| compound | space group | method | remark | elastic Debye temperature [K] |
|---|---|---|---|---|
| HfZrMnSi2 | C2/m | r2SCAN | - | 462.7 |
| Ba2SO | P-4m2 | AM05 | - | 108.1 |
| Ba2Ir2S3O | Pm | MACE-MPA-0 (machine-learned potential) | - | 183.2 |
| Ba4PBr5 | Immm | MACE-MPA-0+D3(BJ) (machine-learned potential) | - | 162.8 |
| InPd4Bi3 | Imm2 | r2SCAN | - | 172.2 |
| Ni7In3 | C2/m | PBEsol | - | 362.7 |
| Si2GeSn | Ama2 | PBEsol | - | 318.9 |
| La4PSe2S | I4/mmm | r2SCAN | - | 293.9 |
| BaAlAsPO8 | P3m1 | r2SCAN | - | 437.4 |
| Ni3AgSn2Bi | Cm | PBEsol | - | 249.0 |
| In2MnZr2S6 | C2/m | PBEsol | not the ground state | 280.8 |
| LaYNi2Ge4 | Amm2 | PBEsol | - | 341.9 |